Simulation summary

According to DFT-LDA, CsMn₂P₂ [I4/mmm] (treated as non-magnetic) (remark: doubtful: it includes the strain energy of another functional's geometry) has an energy relative to the ferromagnetic start of 256.0 meV per Mn atom.